Simulation summary

AlN (wurtzite), La content 8.33% of cation sites ((0001) film at +3% biaxial strain, one quasi-random Al44La4N48 cell) was studied in r²SCAN+rVV10 (remark: this method missed its lab check), where its electromechanical coupling kt² equals 14.1 %.
wurtzite Ga0.75Sc0.25N with In on 16.7% of the cation sites (stress-free, one quasi-random Ga28Sc12In8N48 cell) was studied in r2SCAN (remark: not checked against measurements), where its electromechanical coupling kt² equals 6.6 %.
Within HSE06, wurtzite-type AlN with magnesium substituted on 4.17% and titanium on 4.17% of the cation sites (stress-free, one quasi-random Al44Mg2Ti2N48 cell) (remark: the same calculation in r2SCAN+rVV10 missed its lab check) is found to have an electromechanical coupling kt² of 8.0 %.
Ga0.75Sc0.25N (wurtzite), B content 12.5% of cation sites (stress-free, one quasi-random Ga30Sc12B6N48 cell) was studied in LDA (remark: not checked against measurements), where its electromechanical coupling kt² equals 13.1 %.
Within r2SCAN, wurtzite-structure GaN with an overall cation-site Sc fraction of 50% and the dopants filling adjacent cation layers along c in turn (stress-free, Ga24Sc24N48 cell) (remark: not checked against measurements) is found to have an electromechanical coupling kt² of 4.5 %.
Within HSE06, wurtzite AlN with Mg on 16.7% of the cation sites and Si on 16.7% of the cation sites (stress-free, one quasi-random Al32Mg8Si8N48 cell) (remark: the same calculation in r2SCAN+rVV10 missed its lab check) is found to have an electromechanical coupling kt² of 6.8 %.
wurtzite Al0.83Sc0.17N with Gd on 12.5% of the cation sites (stress-free, one quasi-random Al34Sc8Gd6N48 cell) was studied in HSE06 (remark: the same calculation in r2SCAN+rVV10 missed its lab check), where its electromechanical coupling kt² equals 15.1 %.
wurtzite-type AlN with calcium substituted on 4.17% and tantalum on 2.08% of the cation sites (stress-free, one quasi-random Al45Ca2TaN48 cell) was studied in LDA (remark: the same calculation in r2SCAN+rVV10 missed its lab check), where its electromechanical coupling kt² equals 9.5 %.
Within r2SCAN, Al0.67Sc0.33N (wurtzite), In content 8.33% of cation sites (stress-free, one quasi-random Al28Sc16In4N48 cell) (remark: the same calculation in r2SCAN+rVV10 missed its lab check) is found to have an electromechanical coupling kt² of 17.1 %.
Within PBEsol, GaN (wurtzite), In content 8.33% of cation sites ((0001) film at 0% biaxial strain, one quasi-random Ga44In4N48 cell) (remark: not checked against measurements) is found to have an electromechanical coupling kt² of 1.7 %.
Within PBEsol, Al0.67Sc0.33N (wurtzite), Ga content 16.7% of cation sites ((0001) film at -3% biaxial strain, one quasi-random Al24Sc16Ga8N48 cell) (remark: the same calculation in r2SCAN+rVV10 missed its lab check) is found to have an electromechanical coupling kt² of 5.7 %.
Within LDA, wurtzite-type GaN with calcium substituted on 16.7% and hafnium on 16.7% of the cation sites ((0001) film at +2% biaxial strain, one quasi-random Ga32Ca8Hf8N48 cell) (remark: not checked against measurements) is found to have an electromechanical coupling kt² of 14.7 %.
wurtzite GaN with Sc on 29.2% of the cation sites (stress-free, one quasi-random Ga34Sc14N48 cell) was studied in LDA (remark: not checked against measurements), where its electromechanical coupling kt² equals 8.3 %.
wz-Zn0.67Mg0.33O with Ge and compensating vacancies on 2.08% and 2.08% of the cation lattice sites, respectively (stress-free, one quasi-random Zn30Mg16GeO48 cell) was studied in PBEsol (remark: not checked against measurements), where its electromechanical coupling kt² equals 11.4 %.
Within r²SCAN+rVV10, AlN (wurtzite), Y content 50% of cation sites (stress-free, one quasi-random Al24Y24N48 cell) (remark: this method missed its lab check) is found to have an electromechanical coupling kt² of 21.7 %.
Ga0.75Sc0.25N (wurtzite), La content 12.5% of cation sites (stress-free, one quasi-random Ga30Sc12La6N48 cell) was studied in r²SCAN+rVV10 (remark: not checked against measurements), where its electromechanical coupling kt² equals 10.8 %.
Within HSE06, wurtzite-type GaN with magnesium substituted on 4.17% and tin on 4.17% of the cation sites (stress-free, one quasi-random Ga44Mg2Sn2N48 cell) (remark: not checked against measurements) is found to have an electromechanical coupling kt² of 2.0 %.
Within HSE06, wurtzite AlN with Zn on 16.7% of the cation sites and Si on 16.7% of the cation sites (stress-free, one quasi-random Al32Zn8Si8N48 cell) (remark: the same calculation in r2SCAN+rVV10 missed its lab check) is found to have an electromechanical coupling kt² of 4.2 %.
wurtzite AlN with In on 8.33% of the cation sites and Y on 8.33% of the cation sites (stress-free, one quasi-random Al40In4Y4N48 cell) was studied in LDA (remark: the same calculation in r2SCAN+rVV10 missed its lab check), where its electromechanical coupling kt² equals 8.4 %.
Within LDA, wurtzite-type GaN with beryllium substituted on 25% and hafnium on 25% of the cation sites (stress-free, one quasi-random Ga24Be12Hf12N48 cell) (remark: not checked against measurements) is found to have an electromechanical coupling kt² of 6.1 %.
wurtzite-type Al0.67Sc0.33N substituted with beryllium on 12.5% of the cation sites and compensating nitrogen vacancies on 4.17% of the nitrogen sites (stress-free, one quasi-random Al26Sc16Be6N46 cell) was studied in r²SCAN+rVV10 (remark: this method missed its lab check), where its electromechanical coupling kt² equals 24.5 %.
Within r2SCAN, wurtzite Ga0.75Sc0.25N with B on 16.7% of the cation sites (stress-free, one quasi-random Ga28Sc12B8N48 cell) (remark: not checked against measurements) is found to have an electromechanical coupling kt² of 5.4 %.
Within r²SCAN+rVV10, wurtzite-type AlN with magnesium substituted on 6.25% and molybdenum on 2.08% of the cation sites (stress-free, one quasi-random Al44Mg3MoN48 cell) (remark: this method missed its lab check) is found to have an electromechanical coupling kt² of 8.4 %.
AlN (wurtzite), Sc content 8.33% of cation sites ((0001) film at -3% biaxial strain, one quasi-random Al44Sc4N48 cell) was studied in LDA (remark: the same calculation in r2SCAN+rVV10 missed its lab check), where its electromechanical coupling kt² equals 4.1 %.
Within LDA, wurtzite-type AlN with beryllium substituted on 8.33% and titanium on 8.33% of the cation sites (stress-free, one quasi-random Al40Be4Ti4N48 cell) (remark: the same calculation in r2SCAN+rVV10 missed its lab check) is found to have an electromechanical coupling kt² of 10.4 %.
wurtzite AlN with Sc on 50% of the cation sites ((0001) film at +2% biaxial strain, one quasi-random Al24Sc24N48 cell) was studied in r2SCAN (remark: the same calculation in r2SCAN+rVV10 missed its lab check), where its electromechanical coupling kt² equals 48.1 %.
wz-GaN with Hf and compensating vacancies on 12.5% and 4.17% of the cation lattice sites, respectively (stress-free, one quasi-random Ga40Hf6N48 cell) was studied in r²SCAN+rVV10 (remark: not checked against measurements), where its electromechanical coupling kt² equals 5.1 %.
wurtzite-type GaN with calcium substituted on 8.33% and zirconium on 8.33% of the cation sites (stress-free, one quasi-random Ga40Ca4Zr4N48 cell) was studied in HSE06 (remark: not checked against measurements), where its electromechanical coupling kt² equals 3.6 %.
Within PBEsol, Ga0.75Sc0.25N (wurtzite), O content 6.25% of anion sites, compensating cation vacancies 2.08% of cation sites (stress-free, one quasi-random Ga35Sc12N45O3 cell) (remark: not checked against measurements) is found to have an electromechanical coupling kt² of 7.3 %.
wurtzite-type AlN with lithium substituted on 4.17% and silicon on 8.33% of the cation sites (stress-free, one quasi-random Al42Si4Li2N48 cell) was studied in r2SCAN (remark: the same calculation in r2SCAN+rVV10 missed its lab check), where its electromechanical coupling kt² equals 6.3 %.
Within PBEsol, AlN (wurtzite), In content 8.33% of cation sites ((0001) film at +2% biaxial strain, one quasi-random Al44In4N48 cell) (remark: the same calculation in r2SCAN+rVV10 missed its lab check) is found to have an electromechanical coupling kt² of 11.6 %.
Within r²SCAN+rVV10, wurtzite Al0.75Sc0.25N with Ti on 8.33% of the cation sites and C on 8.33% of the anion sites (stress-free, one quasi-random Al32Sc12Ti4C4N44 cell) (remark: this method missed its lab check) is found to have an electromechanical coupling kt² of 19.2 %.